DFT results

Q: What does r2SCAN+rVV10 give for a shorted capacitor of wurtzite Al0.86B0.14N (0001) between Ru(0001) electrodes (8 cation planes thick, ordered alloy with zigzag chains of the rarer cation, hcp Ru strained to fit the film, single domain, at the interface that the polarization points away from) (remark: not checked against measurements; an interface reacted)?
A: The distance along the interface normal from the film's last cations to the 1st electrode layer is 2.62 angstrom, the buckling Δz of the first electrode plane is 0.23 angstrom, the net charge of the nearer electrode half by Bader partitioning, normalised to interface area is 3.04 e/nm², the average atoms-in-molecules (AIM) charge q(N) of the film's outermost nitrogen is -2.06 e and the maximum height of the film's N atoms above its outermost cation plane is 1.02 angstrom.